Simulation summary

NH₃ on the (0001) surface of ruthenium precovered with 5.9 chlorine atoms per nm², 1.02 nm² cell; rev-vdW-DF2; shortest adsorbate-to-substrate N–Ru bond distance: 2.19 Å; r(N–H) within the adsorbate: 1.03 Å